First-principles data

Sn₄OF₆ [P2₁2₁2₁, #19], (0 0 1)-oriented surface, 8.0 Å film
functional: DFT-r2SCAN
calculated smallest direct gap: 4.146 eV

PtSbSe [Pmn2₁, #31], (0 1 0)-oriented surface, 10.3 Å film
functional: BEEF-vdW
DOS within ~0.2 eV of EF: 0.698 states/eV per atom

Ca₂N₂S [C2/c, #15], (0 1 0)-oriented surface, 3.9 Å film
functional: TM
conduction band minimum below the vacuum level: 2.81 eV

AlB2-type tantalum diboride, Au-for-Ta substitution, 1 in 24
functional: optB88-vdW
DOS within ~0.4 eV of EF: 0.308 states/eV per atom

Pt₅Pd₃ [R3̄m, #166], neutral Pt vacancy (site 1 of 3), 32-atom cell, Pd-rich
functional: rVV10
remark: doubtful: it includes the strain energy of another functional's geometry
formation enthalpy: 0.71 eV

CaV₂O₅ [Pmmn, #59], Sc-for-vanadium substitution, 1 in 8
functional: DFT-PBEsol
substitutional energy: -2.41 eV

La₄Y₃AlO₁₂ [P1̄, #2]
functional: DFT-r2SCAN
cell volume per atom: 14.2 Å3/atom

ordered Mg₀.₂Cd₀.₆Hg₀.₂Te [Cm, #8], (0 1 0)-oriented surface, 6.9 Å film
functional: WC
calculated Eg: 1.52 eV

Sc₂PTe₂ [R3̄m, #166], 2D sheet, 3 layers
functional: r²SCAN+D3(BJ)
DOS within ~0.2 eV of EF: 0.464 states/eV per atom

Al2O3 [C2/c], (010) surface, 11.5 Å film
functional: HSEsol
conduction band minimum below the vacuum level: 3.03 eV
measured: Al2O3 (amorphous): electron affinity 3 eV

PtTe [R3̄m, #166]
functional: r²SCAN+D3(BJ)
DOS within ~0.4 eV of EF: 0.420 states/eV per atom

Ta₃Ru [Fm3̄m, #225], (1 1 0)-oriented surface, 4.5 Å film
functional: DFT-r2SCAN
specific surface energy: 2.60 J/m2